At the LAK on r²SCAN geometries level, a Ga atom (bonded to 4 O; 3.73 Å from the defect) at interstitial H (charge -1; as H on metal; nearest metals Ga at 1.5 Å, Ga at 2.6 Å, Ga at 2.8 Å, Ga at 3.1 Å and Zn at 3.1 Å) in amorphous Ga-Zn oxide (Ga:Zn = 2:1) (remark: such values missed their lab check; a learned potential made the glass; usually not the lowest form at this charge; includes a lasting rearrangement of the glass) shows a quadrupole interaction constant C_Q of the ⁷¹Ga nucleus of 16.0 MHz.

According to r²SCAN with semicore states, a Ga atom (bonded to 5 O at 1.90 to 1.96 Å) in amorphous-phase Ga2O3 (pristine structure from quench run 8) (remark: such values missed their lab check; a learned potential made the glass) has a quadrupole interaction constant C_Q of the ⁷¹Ga nucleus of 30.5 MHz.

According to HSE06 on r²SCAN geometries, a Ga atom (with a share of the trapped electrons; neighbours O at 1.87, 1.97 and 2.02 Å; nearest metal Ga at 2.54 Å; 1.78 Å from the defect) at an O vacancy holding one H (charge -1; as H on metal; the missing O was bonded to 2 Ga and 1 Zn; nearest metals Ga at 1.4 Å, Ga at 1.8 Å, Zn at 2.8 Å, Ga at 3.2 Å and Ga at 3.3 Å) in gallium zinc oxide (amorphous, 5 Ga per 1 Zn) (remark: such values missed their lab check; a learned potential made the glass; metals trap two of the electrons; the sign means little, as η is near 1) has a quadrupole interaction constant C_Q of the ⁷¹Ga nucleus of -24.9 MHz and a η_Q of 0.89.

According to LAK on r²SCAN geometries, a Ga atom (bonded to 6 O at 1.92 to 2.27 Å) in gallium zinc oxide (amorphous, 1 Ga per 1 Zn) (pristine structure from quench run 7) (remark: such values missed their lab check; a learned potential made the glass) has a quadrupole interaction constant C_Q of the ⁷¹Ga nucleus of 13.7 MHz.

According to DFT-r2SCAN, a Ga atom (bonded to 4 O; to 5 O without the defect; 2.11 Å from the defect) at an O vacancy (charge +2; the missing O was bonded to 2 In and 1 Ga; nearest metals Ga at 2.1 Å, In at 2.2 Å, In at 2.3 Å, In at 3.2 Å and Zn at 3.3 Å) in amorphous oxide with a metal composition of In:Ga:Zn = 3:1:1 (remark: such values missed their lab check; a learned potential made the glass; includes a lasting rearrangement of the glass; the sign means little, as η is near 1) has a quadrupole interaction constant C_Q of the ⁷¹Ga nucleus of 7.9 MHz and a η_Q of 0.97.

According to HSE06 on r²SCAN geometries, a Ga atom (bonded to 5 O; 3.64 Å from the defect) (the lower in coupling of 2 such) at interstitial H (charge +1; as a hydroxyl; nearest metals Ga at 2.4 Å, Ga at 2.4 Å, Ga at 2.8 Å, Zn at 2.9 Å and Ga at 3.0 Å) in amorphous oxide with a metal composition of In:Ga:Zn = 1:4:1 (remark: such values missed their lab check; a learned potential made the glass) has a quadrupole interaction constant C_Q of the ⁷¹Ga nucleus of -19.1 MHz.

At the HSE06 on r²SCAN geometries level, a Ga atom (bonded to 4 O; 2.62 Å from the defect) at interstitial H (charge +1; as a hydroxyl; nearest metals Zn at 2.3 Å, Zn at 2.4 Å, Zn at 2.5 Å, Ga at 2.6 Å and In at 2.9 Å) in non-crystalline InGaZnO4 formed by cooling at 3 kelvin per picosecond (remark: such values missed their lab check; a learned potential made the glass; includes a lasting rearrangement of the glass; the sign means little, as η is near 1) shows a quadrupole interaction constant C_Q of the ⁷¹Ga nucleus of -20.4 MHz.

At the HSE06 on r²SCAN geometries level, a Ga atom (bonded to 4 O; 2.81 Å from the defect) at an O vacancy holding one H (charge -1; as H on metal; the missing O was bonded to 1 Ga and 3 Zn; nearest metals Zn at 1.5 Å, Ga at 1.7 Å, Zn at 2.0 Å, Zn at 2.3 Å and Ga at 3.5 Å) in amorphous In-Ga-Zn oxide (In:Ga:Zn = 1:3:6) (remark: such values missed their lab check; a learned potential made the glass; metals trap two of the electrons, and in HSE06 such forms are almost never as stable as charge +1) shows a quadrupole interaction constant C_Q of the ⁷¹Ga nucleus of 13.5 MHz.

At the HSE06 on r²SCAN geometries level, a Ga atom (bonded to 4 O; 3.10 Å from the defect) at an O vacancy holding one H (charge +1; as H on metal; the missing O was bonded to 1 In and 2 Ga; nearest metals Ga at 1.7 Å, In at 2.1 Å, Ga at 2.3 Å, Ga at 3.2 Å and Ga at 3.4 Å) in indium gallium oxide (amorphous, 1 In per 5 Ga) (remark: such values missed their lab check; a learned potential made the glass) shows a quadrupole interaction constant C_Q of the ⁷¹Ga nucleus of 11.9 MHz.

At the DFT-r2SCAN level, a Ga atom (bonded to 5 O; 2.30 Å from the defect) at interstitial H (charge +1; as a hydroxyl; nearest metals Zn at 2.3 Å, Ga at 2.3 Å, Zn at 2.8 Å, Ga at 2.9 Å and Ga at 3.0 Å) in amorphous In-Ga-Zn oxide (In:Ga:Zn = 1:3:2) (remark: such values missed their lab check; a learned potential made the glass; includes a lasting rearrangement of the glass) shows a quadrupole interaction constant C_Q of the ⁷¹Ga nucleus of -23.2 MHz and a η_Q of 0.58.

At the LAK on r²SCAN geometries level, a Ga atom (bonded to 5 O; 2.70 Å from the defect) at interstitial H (charge +1; as a hydroxyl; nearest metals Ga at 2.2 Å, Ga at 2.4 Å, Ga at 2.7 Å, Ga at 2.7 Å and Ga at 2.8 Å) in indium gallium oxide (amorphous, 1 In per 2 Ga) (remark: such values missed their lab check; a learned potential made the glass; includes a lasting rearrangement of the glass) shows a quadrupole interaction constant C_Q of the ⁷¹Ga nucleus of 28.9 MHz.

At the DFT-r2SCAN level, a Ga atom (bonded to 5 O; 2.57 Å from the defect) at an O vacancy (charge 0; the missing O was bonded to 1 In, 1 Ga and 2 Zn; nearest metals In at 1.7 Å, Zn at 1.9 Å, Zn at 2.2 Å, Ga at 2.6 Å and In at 3.6 Å) in amorphous oxide with a metal composition of In:Ga:Zn = 3:2:1 (remark: such values missed their lab check; a learned potential made the glass; includes a lasting rearrangement of the glass) shows a quadrupole interaction constant C_Q of the ⁷¹Ga nucleus of -15.8 MHz and a η_Q of 0.27.

According to LAK on r²SCAN geometries, a Ga atom (bonded to 4 O; 3.11 Å from the defect) at interstitial H (charge -1; as H on metal; nearest metals Ga at 1.5 Å, In at 2.5 Å, Ga at 2.6 Å, Ga at 3.1 Å and In at 3.4 Å) in indium gallium oxide (amorphous, 2 In per 1 Ga) (remark: such values missed their lab check; a learned potential made the glass; usually not the lowest form at this charge; includes a lasting rearrangement of the glass) has a quadrupole interaction constant C_Q of the ⁷¹Ga nucleus of 14.7 MHz.

According to LAK on r²SCAN geometries, a Ga atom (bonded to 5 O; 3.17 Å from the defect) at interstitial H (charge -1; as H on metal; nearest metals Ga at 1.5 Å, In at 2.3 Å, Ga at 3.2 Å, In at 3.3 Å and Ga at 3.3 Å) in amorphous In-Ga oxide (In:Ga = 1:1) (remark: such values missed their lab check; a learned potential made the glass; usually not the lowest form at this charge) has a quadrupole interaction constant C_Q of the ⁷¹Ga nucleus of -19.2 MHz.

At the LAK on r²SCAN geometries level, a Ga atom (bonded to 4 O at 1.81 to 1.88 Å) in amorphous oxide with a metal composition of In:Ga:Zn = 1:2:1 (pristine structure from quench run 7) (remark: such values missed their lab check; a learned potential made the glass) shows a quadrupole interaction constant C_Q of the ⁷¹Ga nucleus of 8.8 MHz.

At the LAK on r²SCAN geometries level, a Ga atom (bonded to 4 O at 1.80 to 1.89 Å) (the 3rd highest in coupling of 3 such) in amorphous oxide with a metal composition of In:Ga:Zn = 1:1:2 (pristine structure from quench run 8) (remark: such values missed their lab check; a learned potential made the glass) shows a quadrupole interaction constant C_Q of the ⁷¹Ga nucleus of -19.1 MHz.